Computed values

| compound | space group | system | method | remark | result |
|---|---|---|---|---|---|
| SiO2(0001) (α-quartz) with a surface hydroxyl density of 9.7 nm⁻² in the form of geminal silanols | - | etch step (*O)2Si(OH)2 + HF(g) → (*O)SiF(OH)2 + *OH (HF breaking the Si-O back bond), periodic surface cell, 1.44 nm² in area | ωB97M-V//r2SCAN+rVV10 | r2SCAN+rVV10 missed its lab check on barriers | E(TS) − E(adsorbed state) 1.59 eV; ΔETS (relative to the separated reactants) 1.13 eV; energy barrier for the back reaction 1.07 eV |
| one Ar atom on free-standing graphene with a ten-atom hole (two fused rings) whose 8 rim atoms each carry one H | - | - | transition-state theory on HSE06-D3(BJ) on r2SCAN+rVV10 geometries | not checked against measurements; rough, by a factor of ten or more; no tunnelling | log10 of the permeation rate per pore in s⁻¹ from the gas at 1 bar and 25 °C -0.5; log10 of the permeation rate per pore in s⁻¹ from the gas at 1 bar and 400 °C 3.4 |
| the aqueous cleavage of the Si-Si bond of SiH2(OH)-Si(SiH3)2GeH3 (a cluster model of SiGe) by F⁻ | - | 3 further explicit waters, etchant at 1 mol/L, associative path | ωB97M-V/SMD//B3LYP-D4 | this method missed its lab check | gas-phase electronic energy term in the Gibbs free energy barrier ΔG‡ at 25 °C -119.2 kJ mol⁻¹; implicit solvation contribution to the free energy barrier at 25 °C 81.0 kJ mol⁻¹; ΔZPE term of the free-energy barrier ΔG‡ at 25 °C 12.6 kJ mol⁻¹; thermal enthalpy term ΔH‡_therm of the Gibbs energy of activation at 25 °C -3.2 kJ mol⁻¹; -TΔS term in the Gibbs free energy barrier at 25 °C 62.3 kJ mol⁻¹ |
| isolated neutral La–Pt atom pair | - | best candidate found for the electronic ground state | scalar-relativistic r2SCAN | - | highest occupied molecular orbital energy at a separation of 0.4 Å -4.37 eV; highest occupied molecular orbital energy at a separation of 0.45 Å -4.48 eV; highest occupied molecular orbital energy at a separation of 0.5 Å -3.73 eV; highest occupied molecular orbital energy at a separation of 0.6 Å -4.64 eV; highest occupied molecular orbital energy at a separation of 0.7 Å -2.74 eV; highest occupied molecular orbital energy at a separation of 0.8 Å -2.56 eV |
| amorphous oxide of In and Ga in the atomic ratio 3:1 | - | O atom (bonded to 4 In; 2.95 Å from the defect) at interstitial H (charge -1; as H on metal; nearest metals In at 1.8 Å, In at 2.1 Å, In at 3.1 Å, In at 3.5 Å and In at 3.7 Å) | LAK on r2SCAN geometries | such values missed their lab check; a learned potential made the glass; usually not the lowest form at this charge; the sign means little, as η is near 1 | ¹⁷O quadrupole coupling C_Q (eQV_zz/h) 2.44 MHz |
| orthorhombic Ge2Sc | #63 | geometry optimized at the r²SCAN level, axis convention c < a < b | PBEsol + Boltzmann transport with a constant mean free path | the same calculation in r2SCAN missed its lab check; a component's sign depends on the scattering that is assumed; so anisotropic that a polycrystal's value can lie far from the mean | weak-field ordinary Hall coefficient at 295 K with the magnetic field along the a axis 1.38 ×10⁻¹⁰ m³/C; weak-field ordinary Hall coefficient at 295 K with the magnetic field along the b axis 0.700 ×10⁻¹⁰ m³/C; ordinary weak-field Hall coefficient at 295 K with the field along the c axis (negative for electron-like carriers) 3.60 ×10⁻¹⁰ m³/C; ordinary Hall coefficient R0 in the weak-field limit at 295 K, averaged over directions (negative for electron-like carriers) 1.89 ×10⁻¹⁰ m³/C |
| SiH2Cl2 at the clean hexagonal La2O3(0001) surface | - | molecular adsorbate, areal density 0.83 nm⁻² | ωB97M-V//r2SCAN+rVV10 | not checked against measurements; at best metastable, as a reacted form is lower in r2SCAN+rVV10 | adsorption energy, negative when adsorption is favourable -1.36 eV |
| gas-phase ion-pair formation e⁻ + HfBr(NMe2) → HfBr⁺ + NMe2⁻ + e⁻ | - | - | PBE0-D3(BJ)//ωB97X-D3(BJ) | not checked against measurements; the spin-orbit correction may lower a closed shell slightly too much | 0 K thermochemical threshold energy 10.53 eV |
| amorphous indium gallium zinc oxide with an atomic ratio of In:Ga:Zn = 2:1:1 | - | Zn atom (with a share of the trapped electrons; neighbours O at 1.93, 2.01 and 2.22 Å; nearest metal Ga at 2.37 Å; 4.56 Å from the defect) at an O vacancy holding one H (charge -1; as H on metal; the missing O was bonded to 3 In and 1 Ga; nearest metals In at 1.8 Å, In at 2.4 Å, Ga at 2.6 Å, In at 3.5 Å and In at 3.6 Å) | HSE06 ΔSCF on r2SCAN geometries | not checked against measurements; a learned potential made the glass; it may ionize in a larger cell; metals trap two of the electrons, and in HSE06 such forms are almost never as stable as charge +1; includes a lasting rearrangement of the glass; without the cell's charged background, about 0.2 eV higher per unit of positive charge | Zn 2p chemical shift in binding energy, referenced to the average of all Zn sites in the defect-free film -0.35 eV |
| MoOBr + Br channel of gas-phase MoOBr2 dissociation | - | - | ωB97M-V//ωB97X-D3(BJ) | not checked against measurements | energy required to break the bond at T = 0 K 3.73 eV |
| the reaction Al(acac)(CH3)* → Al(acac)* + CH3* on Mo(111) | - | acac: acetylacetonate | RPBE//rev-vdW-DF2 | this method puts whole depositions too far uphill | energy change of the surface reaction, each species adsorbed on its own 0.20 eV |
| H2_ads + Br_ads -> HBr_ads + H_ads on t-MoSi2(112) (Si-terminated) | - | - | r2SCAN+rVV10//rev-vdW-DF2 | not checked against measurements | energy change of the surface reaction, each species adsorbed on its own 0.79 eV |
| amorphous silicon oxycarbide with 9% C and no H (modelled as Si42C10O64) | - | reaction Si-O + H2O → Si-OH + H-O of one molecule with one Si-O bond, at one 1.61 Å bond picked as typical, with the attacked Si bonded to 4 O, and the leaving O to 2 Si at an angle of 129° to the bond | PBE0-D3(BJ) on r2SCAN+rVV10 geometries | barely checked against measurements; the glass is a bond-switching model; probably about 0.2 eV too low, to judge by coupled cluster on molecules; the attacked bond doesn't fully break | relative TS energy ΔETS (w.r.t. the gas-phase reactant and guest-free glass) 1.39 eV; Ea (from the molecule's lowest state next to the bond) 1.79 eV |
| amorphous indium gallium zinc oxide with an atomic ratio of In:Ga:Zn = 1:1:2 | - | defect-free, melt-quenched sample 4 | LAK ΔSCF on r2SCAN geometries | such values missed their lab check; a learned potential made the glass | change in the site-averaged binding-energy spacing ΔEB(O 1s − In 3d) on going from crystalline In2O3 to the sample 0.11 eV; avg. O 1s − Ga 2p BE separation shift (sample minus β-Ga2O3 crystal) -0.08 eV; change in the site-averaged binding-energy spacing ΔEB(O 1s − Zn 2p) on going from crystalline ZnO to the sample -0.32 eV |
| gaseous W(PH3) | - | name: (phosphine)tungsten | B2GP-PLYP-D3(BJ)//ωB97X-D3(BJ) | a ground state's spin is unsure; the neutral has a lower form | ΔE_elec (septet minus quintet) 0.11 eV |
| the gas-phase reaction SnH2(NMe3) → SnH2 + NMe3 | - | - | r2SCAN-D4//PBE0-D3(BJ) | not checked against measurements | ΔH_diss(298 K) of the bond 108.0 kJ mol⁻¹ |
| cubic AlNi | #221 | Ni vacancy | r2SCAN + dilute-defect thermodynamics with r2SCAN vibrations | this method missed its lab check on diffusion in compounds | log₁₀ of the thermal-equilibrium defect concentration per lattice site at 400 °C at exact stoichiometry -5.4; log10 ceq (per lattice site) at 400 °C, Al-rich by 0.2 at.% -2.4; log10 ceq (per lattice site) at 400 °C, Ni-rich by 0.2 at.% -7.0 |
| CHNH2* dissociation into NH2* and CH* on Pt(111) | - | - | r2SCAN+rVV10//rev-vdW-DF2 | not checked against measurements | energy change of the surface reaction, each species adsorbed on its own -0.18 eV |
| interstitial O in amorphous In-Ga-Zn-O with an In:Ga:Zn atomic ratio of 2:1:2 | - | at a site where it rests at charge 0 as a peroxide ion, with O bonded to Ga at 1.93 Å, In at 2.32 Å, In at 2.50 Å, and O bonded to Ga at 1.99 Å, Zn at 2.05 Å, Fermi level at the conduction band minimum, against ½O2 | DD-PBE0 | a learned potential made the glass; not checked against measurements, and a related check on crystals missed; one site in one model; includes a lasting rearrangement of the glass | energy required to form the defect in charge state -2 -1.16 eV |
| rutile TiO2/SnO2 (110) superlattice | - | 3 and 1 cation planes in turn, stress-free, space group P1, the ideal rutile cell's axes a ≤ b | DFT-LDA | not checked against measurements; the rutile cell can't hold a distortion that may lower it | a-axis length 4.606 angstrom; lattice constant b 4.615 angstrom; lattice constant c 2.990 angstrom; formula unit volume Vfu 31.78 Å^3; greatest deviation of any interaxial angle from 90° 0.6 ° |
| EI fragmentation TeO2(OH)2 + e⁻ → [OH]⁺ + TeO2(OH) + 2e⁻ (gas phase) | - | - | PBE0-D3(BJ)//ωB97X-D3(BJ) | not checked against measurements | 0 K thermochemical threshold energy 15.55 eV |
| abstraction reaction Ga(CH3)3 + OH → Ga(CH2)(CH3)2 + H2O in the gas phase | - | - | PBE0-D3(BJ)//ωB97X-D3(BJ) | the same calculation in ωB97M-V missed its lab check on activation energies | enthalpy barrier at 298 K with respect to the free reactants on the doublet potential energy surface -61.1 kJ mol⁻¹ |
| rock salt Al0.75Sc0.25N with Be on 18.8% of the cation sites and compensating vacancies on 6.25% of the N sites | - | stress-free, one quasi-random Al27Sc12Be9N45 cell | DFT-LDA | the same calculation in r2SCAN+rVV10 missed its lab check | relative energy (wurtzite phase = 0) 31.3 meV per formula unit |
| I⁻ + Fe(CO)⁺ ion-pair channel of gas-phase FeI(CO) under electron impact | - | - | ωB97M-V//ωB97X-D3(BJ) | not checked against measurements; unsure, as CCSD(T) disagrees | 0 K thermochemical threshold energy 7.11 eV |